First-principles data

* NbLiRbF6 (P-31c): r2SCAN shifted to the HSE06 gap static refractive index n(0) 1.44, ion-clamped dielectric constant 2.07, index of refraction n for 589 nm light 1.45, zero-frequency electronic birefringence Δn(0) 0.002, birefringence at a wavelength of 589 nm 0.002, photon energy hν at the 1 per micron onset of direct absorption 7.24 eV